DFT results

crystal; space group; case; theory; remark; result
hexagonal Sb3SeZr5; P63/mcm; neutral zirconium vacancy (5-fold site), 36-atom supercell; r2SCAN+SOC; -; density of states N(E) averaged over approximately E_F ± 0.4 eV 0.565 states/eV per atom
hexagonal As3Ge3La10; P-62m; -; rev-vdW-DF2; -; density of states N(E) averaged over approximately E_F ± 0.4 eV 0.950 states/eV per atom
orthorhombic Co3Ir3NbW; Amm2; zinc-for-cobalt substitution (site 2 of 2), 1-in-12 replacement; DFT (PBEsol); -; "density of states N(E) averaged over approximately E_F ± 0.4 eV 0.700 states/eV per atom; near-E_F spin polarization -1.49 %; M_tot per cell 2.113 Bohr magnetons; largest local magnetic moment (spin contribution) 0.442 Bohr magnetons"
tetragonal BiSbSc2Ti2; I4mm; -; r2SCAN+SOC; -; density of states N(E) averaged over approximately E_F ± 0.4 eV 1.058 states/eV per atom
orthorhombic CrIrO8Sc2; Cmmm; -; DFT (PBEsol); -; "density of states N(E) averaged over approximately E_F ± 0.4 eV 0.450 states/eV per atom; near-E_F spin polarization 21.62 %; largest local magnetic moment (spin contribution) 1.223 Bohr magnetons"
triclinic Au9LaZn3; P-1; neutral zinc on the gold site (12-fold site), 26-atom supercell; DFT (PBEsol); -; density of states N(E) averaged over approximately E_F ± 0.4 eV 0.352 states/eV per atom
Zr5N5O2; C2/m; neutral N interstitial, 36-atom cell; optPBE-vdW; -; density of states N(E) averaged over approximately E_F ± 0.4 eV 0.096 states/eV per atom
NiAs-type PtSn; P63/mmc; -; r2SCAN meta-GGA; -; density of states N(E) averaged over approximately E_F ± 0.4 eV 0.319 states/eV per atom
monoclinic Co7Ir4MnW4; Cm; long dopant–dopant distance; DFT (PBEsol); -; "density of states N(E) averaged over approximately E_F ± 0.4 eV 0.821 states/eV per atom; near-E_F spin polarization 0.45 %; M_tot per cell 1.855 Bohr magnetons; largest local magnetic moment (spin contribution) 0.333 Bohr magnetons; defect–defect interaction energy (negative if attractive) 0.007 eV"
triclinic C2N5Nb6W; P1; neutral niobium vacancy (site 1 of 6), 28-atom supercell; BEEF-vdW; doubtful: the average over energy may be far from the value at the Fermi level itself, and can even change the other way; density of states N(E) averaged over approximately E_F ± 0.4 eV 0.318 states/eV per atom
TiCoSi; P31m; -; DFT (PBEsol); -; density of states N(E) averaged over approximately E_F ± 0.4 eV 0.707 states/eV per atom
orthorhombic Cu5Pt5Y2; Pmmm; -; r2SCAN+SOC; -; density of states N(E) averaged over approximately E_F ± 0.4 eV 0.395 states/eV per atom